{"compound": "C10H8N4S", "space_group": "P3221", "method": "r2SCAN+rVV10", "ΔE(VB1–VB2) [eV]": 0.00}